Computed values

| crystal | symmetry | case | method | remark | conduction band minimum below the vacuum level [eV] | experiment |
|---|---|---|---|---|---|---|
| In2Al3GaSe4S2 | - | 2D form | DFT (PBE) | - | 4.1 | - |
| ordered AlTe0.5Se0.5 | R3m | 2D form, layer number N = 1 | DFT (LDA) | doubtful | 3.9 | - |
| ordered Sc0.8Al0.2N | I4/mmm | (110) surface plane, 6.6 Å thick | DFT (r2SCAN) | - | 2.8 | - |
| ordered Zr0.5Ti0.5O2 | I-4m2 | (100) surface plane, 7.7 Å thick | DFT (PBE) | - | 3.6 | - |
| ordered Cd0.25Zn0.75O | Cm | (010) surface plane, 8.3 Å thick | DFT (PBEsol) | - | 5.0 | - |
| NaNO2 | Imm2 | (010) surface plane, 13.5 Å thick | HSE06@PBE | - | 3.7 | - |
| Ba2PCl | R-3m | (11-20) surface plane, 9.1 Å thick | DFT (LDA) | - | 2.2 | - |
| potassium yttrium sulfide KYS2 | R-3m | (11-20) surface plane, 4.1 Å thick | DFT (PBE) | - | 2.3 | - |
| ScSbSTe2 | - | 2D form | DFT (PBEsol) | doubtful | 3.3 | - |
| 2H-SiC | P63mc | (10-10) surface plane, H-passivated thin film, t = 8.0 Å | HSE06@PBE | - | 1.6 | - |
| ordered Bi2Te1.5Se1.5 | - | neutral vacant Te site (3-fold site) in a sheet, supercell size: 20 atoms | DFT (PBE) | doubtful | 4.6 | - |
| Al2NP | P3m1 | (11-20) surface, 3.5 Å film | hybrid DFT (HSE06) | - | 2.8 | - |
| orthorhombic AgInS2 | - | (110) surface plane, 10.6 Å thick | DFT (LDA) | - | 5.3 | - |
| gallium aluminum nitride GaAl2N3 | Imm2 | (010) surface plane, 18.7 Å thick | BLYP | - | 3.0 | - |
| cadmium beryllium selenide CdBe4Se5 | I-4m2 | (100) surface plane, 7.4 Å thick | LAK | - | 3.1 | - |
| Cs2O | R-3m | (11-20) surface, 6.4 Å film | AM05 | - | 0.5 | Cs2O (R-3m): electron affinity 0.6 eV |
| AgCuF4 | P21/c | sheet, 1 layer | PBE+D3(BJ) | - | 7.3 | - |
| cuprite (Cu2O) | - | (111) surface plane, 7.3 Å thick | DFT (r2SCAN) | - | 4.1 | Cu2O (Pn-3m): electron affinity 3.1 eV (approximate value) |
| W4SeS7 | R3m | sheet, 1 layer | DFT (LDA) | doubtful | 4.1 | - |
| BiSb3Se2Te4 | - | 2D form | HSE06@PBE | - | 4.1 | - |
| tin oxide SnO2 | P3121 | (0001) surface plane, 8.3 Å thick | DFT (PBEsol) | - | 5.6 | SnO2 (P42/mnm): electron affinity 4.8 eV |
| ordered Mg0.5Zn0.5O | R3m | (11-20) surface plane, 9.8 Å thick | DFT (PBE) | - | 3.7 | - |
| In3GaTe4 | Pm | sheet, 3 layers | DFT (LDA) | doubtful | 4.4 | - |
| W3S4Se2 | Cm | 2D form, layer number N = 1 | rev-vdW-DF2 | doubtful | 3.6 | - |
| InAlPAs | R3m | (11-20) surface, 4.1 Å film | HSE06@PBE | - | 3.4 | - |
| BaYbPBr | R3m | (11-20) surface plane, 4.4 Å thick | HSEsol | 4f levels left out | 1.9 | - |
| indium antimonide InSb | - | (110)-cut slab, around 12 Å in thickness | PBE+D3(BJ) | - | 3.7 | - |
| CuPt-ordered In2SbAs | R3m | (11-20) surface, 8.9 Å film | WC | - | 3.9 | - |
| Ga3Te2Se | - | 2D form | DFT (PBEsol) | - | 3.6 | - |
| ordered CdS0.6Se0.4 | R3m | (11-20) surface plane, 4.2 Å thick | DFT (PBEsol) | - | 3.9 | - |
| HfSiO4 | Cmmm | (010) surface plane, 9.8 Å thick | DFT (PBE) | - | 5.6 | - |
| gallium sulfide GaS | R-3m | 2D form, 3L | r2SCAN+D4 | - | 3.7 | - |